[r²SCAN+SOC] Zn3Al2SnO8 [Cm], Ga substituting for Al (site 2 of 2), 1 in 4: calculated maximum gap around the Fermi energy = 2.206 eV, calculated E_LUMO − E_HOMO = 2.206 eV
[DFT-PBE] tetragonal LaOCl [P4/nmm], Te substituting for Cl, 1 in 8: calculated maximum gap around the Fermi energy = 2.984 eV, calculated E_LUMO − E_HOMO = 0.000 eV
[DFT-PBEsol] ordered Ge₁.₅Si₁.₅N₄ [P6̄], C-for-N substitution (C_N) (next to 3 Ge), 1 out of 16: calculated maximum gap around the Fermi energy = 1.654 eV, calculated E_LUMO − E_HOMO = 0.167 eV
[DFT-HSE06] ordered Sc₀.₇₅In₀.₂₅N [Pmmm], C-for-N substitution (C_N) (site 3 of 5), 1 out of 16: calculated maximum gap around the Fermi energy = 0.549 eV, calculated E_LUMO − E_HOMO = 0.000 eV
[MS2] ordered Si₀.₅Ge₀.₅ [Cm]: calculated maximum gap around the Fermi energy = 0.990 eV, calculated E_LUMO − E_HOMO = 0.990 eV; vs experimental value: Si0.5Ge0.5 (alloy, amorphous): optical gap = 1.43 eV (film, hydrogenated a-Si,Ge:H, about 50 at.% Ge, magnetron sputtered, Tauc plot)
[DFT (LDA)] kyanite (Al₂O₅Si): calculated maximum gap around the Fermi energy = 5.344 eV, calculated E_LUMO − E_HOMO = 5.344 eV; vs experimental value: band gap = 9.4 eV (kyanite, 300 K, normal-incidence specular reflectance)
[HSE06@PBE] Cd₂S₃SeZn₂ [P3m1], neutral S-site vacancy (V_S) (next to 4 Cd), 32-site supercell: calculated maximum gap around the Fermi energy = 2.054 eV, calculated E_LUMO − E_HOMO = 2.054 eV
[DFT-r2SCAN] AlAs₅Ga₂In₂ [Cm], neutral antisite Al on the Ga sublattice (Al_Ga) (site 2 of 2), 30-site supercell: calculated maximum gap around the Fermi energy = 0.873 eV, calculated E_LUMO − E_HOMO = 0.873 eV
[mBJ] ordered Sn₀.₂Si₀.₈C [P3m1], N-for-C substitution (N_C) (site 4 of 5), 1 out of 15: calculated maximum gap around the Fermi energy = 0.980 eV, calculated E_LUMO − E_HOMO = 0.000 eV
[r²SCAN+D3(BJ)] KLi₂PS₄ [I4̄2m], neutral antisite Li on the P sublattice (Li_P), 32-site supercell: calculated maximum gap around the Fermi energy = 2.303 eV, calculated E_LUMO − E_HOMO = 2.303 eV
[PBE0@PBE] orthorhombic SiSe2 [Ibam], neutral Se interstitial, under +1.5% of biaxial strain in the (100) plane, 36-atom cell: calculated maximum gap around the Fermi energy = 3.057 eV, calculated E_LUMO − E_HOMO = 3.057 eV; vs experimental value: undoped SiSe2 (phase not stated): band gap = 2.4 eV
[MS2] Ge₂HfO₈Sn [I4̄]: calculated maximum gap around the Fermi energy = 2.801 eV, calculated E_LUMO − E_HOMO = 2.801 eV
[DFT-r2SCAN] Be₃STe₂ [Cc], Li-for-Be substitution (Li_Be) (site 3 of 3), 1 out of 18: calculated maximum gap around the Fermi energy = 2.239 eV, calculated E_LUMO − E_HOMO = 0.000 eV
[vdW-DF] Al₅As₆Ga [P3m1]: calculated maximum gap around the Fermi energy = 1.331 eV, calculated E_LUMO − E_HOMO = 1.331 eV
[PBE+D3(BJ)] ordered SnS₀.₅Se₁.₅ [P3m1]: calculated maximum gap around the Fermi energy = 0.600 eV, calculated E_LUMO − E_HOMO = 0.600 eV
[DFT-r2SCAN] Ga6Se5S, sheet: calculated maximum gap around the Fermi energy = 2.504 eV, calculated E_LUMO − E_HOMO = 2.504 eV
[WC] FeNbP [F4̄3m], Te-for-P substitution (Te_P), 25% Te doping: calculated maximum gap around the Fermi energy = 0.292 eV, calculated E_LUMO − E_HOMO = 0.000 eV
[WC] GeBiScTe4, neutral Te vacancy (next to 3 Ge and 3 Sc) in a sheet, 28-atom cell: calculated maximum gap around the Fermi energy = 0.689 eV, calculated E_LUMO − E_HOMO = 0.689 eV
[DFT-PBEsol] Ge₂HfO₈Ti [Immm]: calculated maximum gap around the Fermi energy = 1.459 eV, calculated E_LUMO − E_HOMO = 1.459 eV
[PBE0@PBE] ordered PbS₀.₅Te₀.₅ [R3̄m], Se-for-S substitution (Se_S), 1 out of 7: calculated maximum gap around the Fermi energy = 1.628 eV, calculated E_LUMO − E_HOMO = 1.628 eV
[DFT-PBE] alpha-germanium nitride, neutral N-site vacancy (V_N) (site 4 of 4), 28-site supercell (remark: doubtful: the moment doesn't fit the electron count, so bands are partly filled on this k-mesh): calculated maximum gap around the Fermi energy = 1.487 eV, calculated E_LUMO − E_HOMO = 0.000 eV
[DFT-PBE] HfO₁₀Y₄Zr [Amm2], Sc-for-Y substitution (Sc_Y) (site 1 of 2), 1 out of 8: calculated maximum gap around the Fermi energy = 4.387 eV, calculated E_LUMO − E_HOMO = 4.387 eV
[PBE+D3] ordered Ga₀.₅Al₀.₅N [Pm], C-for-N substitution (C_N) (site 3 of 8), 6.25% C doping: calculated maximum gap around the Fermi energy = 2.009 eV, calculated E_LUMO − E_HOMO = 0.000 eV
[HSE06@PBE] K2Sb4S7 [C2/c], neutral S vacancy (site 1 of 4), 26-atom cell: calculated maximum gap around the Fermi energy = 1.534 eV, calculated E_LUMO − E_HOMO = 1.534 eV